First-principles data

| crystal | symmetry | theory | result |
|---|---|---|---|
| EuInAlGe2 | P3m1 | DFT (r2SCAN) | Debye temperature ΘD from the average sound velocity 272.6 K |
| BaPdS2O6 | C2/c | MACE-MPA-0 (machine-learned potential) | minimum optical phonon frequency ω_min at the Γ point (imaginary modes negative) 32.88 cm⁻¹ |